Simulation summary

When the gas-phase dissociation YCl2(OiPr) → YCl(OiPr) + Cl is calculated with CCSD(T)//ωB97X-D3(BJ) (remark: not checked against measurements), the bond dissociation energy at 0 K is 5.30 eV.
We ran r2SCAN on r2SCAN+rVV10 geometries on an S atom (bonded to 2 H, and to In of the surface) of intact adsorbed H2S on bare, unpassivated (110) InP (coverage 0.68 × 10¹⁴ cm⁻²) and found that its Bader charge of S (ground state) is -0.12 e, its Bader charge of S (with the core hole, counting its charge) is -0.17 e and its adsorbate's gain of Bader electrons with the core hole (which overstates the charge transfer) is 0.47.
When the band of the N-H stretch of NH bonded to three Al (one mode per cell) at the reacting site before the step N-H* + N-Hf(NH2)3* → (N)2Hf(NH2)2* + NH3 (earlier: HfCl4 binds at N-H and loses Cl as HCl, then NH3 replaces the grafted group's Cl with NH2, releasing HCl (three times)) on AlN(10-10) passivated with one NH2 group on every outermost Al and one H atom on every outermost N (supercell cross-section 0.9 nm²) is calculated with PBEsol (remark: not checked against measurements; another conformer than in r2SCAN+rVV10; rough, from few k-points), the infrared intensity (per cell, summed over both in-plane directions) is 7.0 km/mol.
When an O atom (bonded to 3 In; 2.69 Å from the defect) at an O vacancy holding one H (charge +1; as H on metal; the missing O was bonded to 4 In; nearest metals In at 2.3 Å, In at 2.4 Å, In at 2.5 Å, In at 2.5 Å and In at 3.0 Å) in In2O3 in the amorphous phase is calculated with LAK on r2SCAN geometries (remark: such values missed their lab check; a learned potential made the glass), the quadrupole coupling C_Q of ¹⁷O is 4.49 MHz.
When an As dangling bond (backed by two Ga and one Al) near the interface of Al2O3 on As-terminated GaAs(001) (1.0 Å into the GaAs from interface 2, the lower As-terminated (001) face of GaAs against Al2O3, total charge 0, reaction: As-H + H2O → As-OH + H2) is calculated with RPBE (remark: one path at one site in one model; more than one step, with one saddle converged; not checked against measurements), the energy of the transition state relative to the neutral passivated site alone and H2O in the gas is 3.26 eV.
When a surface C atom (bonded to H and 3 C; 0.1 Å above the adsorbate-free surface's top heavy atom) beside reacted EtSH (split into C2H5S (on C) and H (on C)) on clean diamond C(100)(2×1), symmetric-dimer reconstruction (coverage 0.99 × 10¹⁴ cm⁻²) is calculated with PBEsol ΔSCF on r2SCAN+rVV10 geometries (remark: its lab check passed, but had no case like this; other products may be lower), the core-level C 1s binding energy (from the vacuum level of the adsorbate-free surface, calibrated to one measured line) is 290.53 eV and the core-level C 1s binding-energy shift (relative to the substrate's own line) is -0.53 eV.
When a Ta atom (bonded to 5 Cl, and to O of the surface) of intact adsorbed TaCl5 on clean (-111)-oriented monoclinic HfO2 surface (coverage 0.76 × 10¹⁴ cm⁻²) is calculated with r2SCAN on r2SCAN+rVV10 geometries, the Bader charge of Ta (ground state) is 2.62 e, the Bader charge of Ta (with the core hole, counting its charge) is 2.34 e and the adsorbate's gain of Bader electrons with the core hole (which overstates the charge transfer) is 0.39.
We ran HSE06 on a substitutional scandium impurity at the silicon site paired with a substitutional fluorine impurity at the carbon site in 4H-SiC (lowest-energy structure taken separately for each charge) (remark: its two charges lie on unlike sites or axes; not checked against measurements) and found that its transition level above the valence band top at a hydrostatic volume change of -1.5% (+1/0) is 1.622 eV, its transition level above the valence band top at a hydrostatic volume change of +1.5% (+1/0) is 1.570 eV, its transition level above the valence band top at +2% biaxial strain in the (001) plane (+1/0) is 1.820 eV, its transition level above the valence band top at -1% strain under uniaxial stress along [100] in the most favourable orientation (+1/0) is 1.408 eV and its transition level above the valence band top at +1% strain under uniaxial stress along [100] in the most favourable orientation (+1/0) is 1.610 eV.
We ran harmonic transition-state theory on rev-vdW-DF2 on the reaction Al(CH3)2(Cp)* → Al(CH3)2* + (Cp)* on Al-terminated θ-CuAl2(001) (remark: this method missed its lab check on barriers; an adsorbate's ring lies on the surface, and has nearly left its metal; DFT didn't follow the whole path) and found that its log10 of the forward rate constant in s⁻¹ (200 °C) is 11.1, its log10 of the forward rate constant in s⁻¹ (300 °C) is 11.4 and its log10 of the forward rate constant in s⁻¹ (400 °C) is 11.6.
When Mn substituting for Co at the coincidence interface of Si-terminated CoSi2(111) with Ru(0001) (one impurity atom per 0.86 nm², near-coincidence match of 7:13 surface cells, in-plane rotation 5.2°, misfit accommodated by straining the ruthenium 2% and 2%) is calculated with r²SCAN (remark: not checked against measurements; an idealized interface, with no sites tried inside the Ru; the conductor would break within itself first), the free-surface segregation energy from a substitutional site in bulk CoSi2 (negative if bound) (solute on the CoSi2 fracture surface) is -0.55 eV.
When the dissociation of adsorbed Si3H8 into adsorbed SiH3SiHSiH3 and adsorbed H on the Si-terminated (011) surface of MnP-type RhSi (b < a < c setting) precovered with 10.1 F per nm² (cell cross-section 1.58 nm^2) is calculated with harmonic transition-state theory on optB88-vdW//rev-vdW-DF2 (remark: the same calculation in rev-vdW-DF2 missed its lab check on clean surfaces' barriers; the surface itself rearranges; the layer rearranges into a lower form than its reference; the layer has a lower arrangement that the search missed; counts from the reactant's rearranged layer; the top may be too high, as its layer is in a higher form than the reactant's; may include a further rebuilding of the surface; DFT didn't follow the whole path), the log10 of the forward rate constant in s⁻¹ (200 °C) is 9.0, the log10 of the forward rate constant in s⁻¹ (300 °C) is 9.7 and the log10 of the forward rate constant in s⁻¹ (400 °C) is 10.2.
We ran r²SCAN on monoclinic (P21/c) ZrO2 with Al on 12.5% of the cation sites and compensating vacancies on 3.12% of the O sites, with the dopants filling adjacent cation planes in turn, normal to the polar phase's c axis (stress-free, Zr28Al4O62 cell) (remark: the monoclinic phase is strongly distorted) and found that its mean static permittivity (at fixed strain) is 19.3, its lowest principal static permittivity (at fixed strain) is 16.5, its middle principal static permittivity (at fixed strain) is 19.1 and its highest principal static permittivity (at fixed strain) is 22.3.
We ran r2SCAN+rVV10 on the etch step *MoOCl + *Cl → MoOCl2(g) (the Mo is an adatom, and takes Cl from the terrace) on Mo(110) with a terrace Cl coverage of 0.9 nm⁻² (1.12 nm^2 surface supercell) (remark: not checked against measurements) and found that its reaction energy (to the adsorbed product in its lowest form found) is 0.62 eV.
We ran rev-vdW-DF2//r2SCAN+rVV10 on the reaction O(surface) + H2S(g) → S(surface) + H2O(g) on initially bare tetragonal SrTiO3(001), TiO2-ended, after replacing 2.5 O per nm² by S (1.21 nm^2 surface supercell) (remark: not checked against measurements; a rebuilt layer, which a real surface needn't reach) and found that its mean reaction energy (from zero up to this coverage) is -0.24 eV and its mean reaction energy (from 0.8 per nm² up to this coverage) is -0.45 eV.
We ran r2SCAN on HSE06 geometries on B on Si's site next to N on O's site in HfSiO4 in I41/amd (charge -1, spin 1/2, about Cs symmetry, nucleus: B with 3 O at 1.50 to 1.51 Å and 1 N at 1.55 Å, part of the defect, 1.55 Å from the atom with the most spin) (remark: in a test radical the isotropic part was over 25% off the all-electron value) and found that its isotropic ¹¹B hyperfine coupling a is -25.7 MHz and its axial ¹¹B hyperfine coupling b (A∥ = a + 2b) is 2.80 MHz.
We ran PBEsol on r2SCAN geometries on Ga substituting for Ta in amorphous Ta40W35Si25 (site average) (remark: not checked against measurements; a learned potential made the glass; only 2 sites gave a value) and found that its substitution energy (against bulk Ga and bulk Ta) is 0.85 eV.
When the complexation reaction [Ge(HPO4)(OH)4]²⁻ + H3PO4 = [Ge(HPO4)(H2PO4)(OH)3(H2O)]²⁻ in water (ligand, in any protonation state: phosphate) is calculated with LC-ωPBE-D3(BJ)/SMD//B3LYP-D4 with no outer waters (remark: not checked against measurements, and ωB97M-V/SMD's mean absolute error on binding constants is 9.3 log units), the log10 of the equilibrium constant at 25 °C is 7.1.
We ran r2SCAN + transition-state theory on a-In-W-Zn-O (In:W:Zn = 3:1:2) containing an H_i defect (realization no. 6 of the 155-atom cell) (remark: a learned potential made the glass; the activation energy is too high, to judge by measurements on In-Ga-Zn oxides) and found that its log10 of the defect's diffusivity in cm²/s (at 100 °C, Fermi level at the conduction band minimum, with trapping at charge -1) is -19.6, its log10 of the defect's diffusivity in cm²/s (at 200 °C, Fermi level at the conduction band minimum, with trapping at charge -1) is -15.5, its log10 of the defect's diffusivity in cm²/s (at 300 °C, Fermi level at the conduction band minimum, with trapping at charge -1) is -12.8 and its log10 of the defect's diffusivity in cm²/s (at 400 °C, Fermi level at the conduction band minimum, with trapping at charge -1) is -11.0.
We ran B3LYP-D4/C-PCM on the first transition state in the aqueous cleavage of the Si-O bond of Si(OH)3-OH by water (no further explicit waters, etchant at 1 mol/L, associative path; at this point: Si-O forms) and found that its Si-O distance (bond to the leaving group) is 1.705 Å, its magnitude of the imaginary frequency is 105 cm-1, its Si-O distance (forming bond) is 1.950 Å and its angle between the forming bond and the bond to the leaving group is 82 degrees.
When the etch step *TaOF + *F → TaOF2(g) (the Ta is an adatom, and takes F from the terrace) on Ta(110) with a terrace F coverage of 3.3 nm⁻² (1.23 nm^2 surface supercell) is calculated with transition-state theory on r2SCAN+rVV10 (remark: not checked against measurements; the products lie above the transition state), the log10 of the rate constant of crossing the barrier in s⁻¹ (25 °C) is -2.6, the log10 of the rate constant of crossing the barrier in s⁻¹ (250 °C) is 4.0 and the log10 of the rate constant of crossing the barrier in s⁻¹ (600 °C) is 7.5.
We ran r2SCAN on HSE06 geometries on a substitutional zinc impurity at the aluminum site paired with a substitutional nitrogen impurity at the oxygen site in α-Al2O3 in R-3c, rhombohedral (charge 0, spin 1, about C1 symmetry, nucleus: O with 3 Al at 1.83 to 1.93 Å and 1 Zn at 2.14 Å, 2.68 Å from the atom with the most spin) and found that its quadrupole coupling eQVzz/h of ¹⁷O is 1.98 MHz and its net spin on the atom (in its Voronoi cell) is 0.079 electrons.
When CH3CH(CH3)OH on the mixed silicon/titanium-terminated Ti5Si3 (0001) surface is calculated with detailed balance with unit sticking on rev-vdW-DF2 (remark: this method missed its lab check on binding energies; the program warned about an electronic state), the log10 of the desorption rate constant in s⁻¹ (200 °C) is 4.4, the log10 of the desorption rate constant in s⁻¹ (300 °C) is 6.4 and the log10 of the desorption rate constant in s⁻¹ (400 °C) is 7.8.
When the reaction Sc(N(CH3)2)3(g) + SiH3Cl(g) → ScSi(s) + 3 CH3NCH2(g) + 5/2 H2(g) + HCl(g) is calculated with ωB97M(2) with measured sublimation enthalpies and rev-vdW-DF2's formation energy of the solid (remark: the same calculation in ωB97M-V missed its lab check), the reaction enthalpy at 298 K is 2.85 eV.
We ran r2SCAN-D4/SMD//B3LYP-D4 on the aqueous cleavage of the Si-Si bond of SiH(SiH3)2-SiH3 (a cluster model of silicon) by HF (no further explicit waters, etchant at 1 mol/L, direct path with no adduct) (remark: this method missed its lab check) and found that its Gibbs energy of the reactant complex relative to the separated reactants (25 °C) is 17.8 kJ/mol, its Gibbs energy of the transition state relative to the separated reactants (Si-F forms, Si-Si breaks and H transfer, 25 °C) is 176.2 kJ/mol and its Gibbs energy of the product complex relative to the separated reactants (25 °C) is -59.3 kJ/mol.
We ran LDA on Y-doped wurtzite ZnO with Y on 4.17% of cation sites and charge-compensating vacancies on 2.08% of cation sites (cell relaxed to zero stress, single Zn45Y2O48 SQS, all units switched together via the layered hexagonal phase) (remark: the same calculation in r2SCAN+rVV10 missed its lab check; includes an atom's hop to another site; real films switch at far lower fields) and found that its intrinsic coercive field from the path's steepest slope (forward) is 20.4 MV/cm and its intrinsic coercive field from the path's steepest slope (backward) is 20.0 MV/cm.
We ran ωB97M-V/SMD//B3LYP-D4 on the aqueous cleavage of the Ge-O bond of Ge(GeH3)3-OGeH3 (a cluster model of germanium's native oxide) by H2O2 (keeping its O-O bond) (3 further explicit waters, etchant at 1 mol/L, direct path with no adduct) (remark: this method missed its lab check; no saddle was found, so a constrained structure stands in for it) and found that its Gibbs energy of the transition state relative to the separated reactants (Ge-O forms and Ge-O breaks, 25 °C) is 107.9 kJ/mol.
When the band of the rock of CH2 bonded to two C (the highest in wavenumber of 5 such; one mode per cell) at the reacting site after the step O-H* + Ir(EtCp)(cod) → O-Ir(cod)* + EtCpH (cod = 1,5-cyclooctadiene) on α-cristobalite SiO2(101) with a single-silanol density of 4.9 nm⁻² (supercell cross-section 1.6 nm²) is calculated with r2SCAN+rVV10 (remark: such values missed their lab check in r2SCAN+rVV10; the product may have lower forms), the harmonic wavenumber is 1093 cm-1.
When O vacancy close to the Si(001)/HfSiO4 interface (d = 2.7 Å into a-HfSiO4 from interface #1, Si(001) (upper face)/HfSiO4, site CN = 2 (Hf) + 1 (Si)) is calculated with HSE06 (remark: one site in one model; this method missed its lab check), the isotropic Hf-177 hyperfine coupling of the atom with the most spin (charge state +1) is 302.5 MHz.
We ran rev-vdW-DF2 on layer of P adatoms on the Al-terminated (100) surface of NiAl (cell cross-section 1.0 nm^2) (remark: not checked against measurements; lies above a mixture of thinner and denser layers in rev-vdW-DF2) and found that its mean formation energy per adsorbate (7.0 per nm², against PH3(g) and H2(g)) is -1.17 eV and its mean formation energy per adsorbate (8.0 per nm², against PH3(g) and H2(g)) is -1.04 eV.
We ran rev-vdW-DF2 on a single Au adatom on monolayer MoS2 under 1.5% of biaxial tension (remark: the same calculation in r2SCAN+rVV10 missed its lab check on metal adatoms) and found that its adsorption energy from the free atom (negative if bound) is -0.917 eV.
We ran r²SCAN on a Ga dangling bond (two Sb and one O neighbours) near the interface of Al2O3 on Ga-terminated GaSb(001) (0.2 Å into the GaSb from interface 1, the upper cation-terminated (001) face of GaSb against Al2O3, total charge +1, reaction: Ga-H + H on an anion → bare Ga + H2) (remark: one path at one site in one model; the reactants have a lower arrangement; only H's modes are counted, with one too many at the saddle; not checked against measurements) and found that its zero-point correction to the forward barrier (with hydrogen) is -0.107 eV, its zero-point correction to the forward barrier (with deuterium) is -0.076 eV, its zero-point correction to the reverse barrier (with hydrogen) is -0.019 eV, its zero-point correction to the reverse barrier (with deuterium) is -0.013 eV, its zero-point correction to the reaction energy (with hydrogen) is -0.089 eV and its zero-point correction to the reaction energy (with deuterium) is -0.063 eV.
We ran collision-limit rate theory on r2SCAN-D4//ωB97X-D3(BJ) on the gas-phase ligand exchange RuHCl(CO)3 + BH3 → RuH2(CO)3 + BH2Cl (remark: not checked against measurements; no saddle was found, and the real rate may be far lower; the pair may be trapped as a complex) and found that its log10 of an upper bound on the rate constant in cm³ molecule⁻¹ s⁻¹ (100 °C, high-pressure limit) is -9.2, its log10 of an upper bound on the rate constant in cm³ molecule⁻¹ s⁻¹ (200 °C, high-pressure limit) is -9.2, its log10 of an upper bound on the rate constant in cm³ molecule⁻¹ s⁻¹ (300 °C, high-pressure limit) is -9.1 and its log10 of an upper bound on the rate constant in cm³ molecule⁻¹ s⁻¹ (400 °C, high-pressure limit) is -9.1.